A neutral Zn vacancy in Ba2Ag3ZnAl4 in P-4m2 (40-atom cell) was studied in MS-PBEl, where its density of electronic states g(E) within roughly 0.4 eV on either side of the Fermi level equals 0.611 states/eV per atom.